Simulation summary

HfTiNiSi₂ (hafnium titanium nickel silicide) [I4̄m2, no. 119], (100) slab, 5.7 Å thick layer
functional: GAM
WF: 3.93 eV